Computed values

francium sodium phosphide (FrNa$_{5}$P$_{2}$) in Immm | r²SCAN + spin-orbit coupling | VB spin splitting 0.00 meV | k-linear spin-splitting coefficient of the valence band 0.00 eV Å | spin splitting of the conduction band 0.00 meV | conduction band spin splitting parameter α$_{c}$ 0.00 eV Å
MnTiF6 in Fm-3m | r²SCAN+U | electron effective mass 26.00 m₀